hydroxylated monoclinic HfO₂(-111) surface (2.3 terminal OH/nm², 2.3 bridging OH/nm²), surface Hf atom (bonded to 6 O, and to O of the adsorbate; 1.6 Å below the adsorbate-free surface's top heavy atom; one of 2 alike) beside intact adsorbed Si(nPr)(OMe)3, coverage 0.76 per nm² by HSE06 ΔSCF on r2SCAN+rVV10 geometries (remark: its lab check passed, but had no case like this; its calibration, in a metal, may not carry over; less sure for a transition metal in a compound) → core-level Hf 4f7/2 binding energy (from the vacuum level of the adsorbate-free surface, calibrated to one measured line) 21.41 eV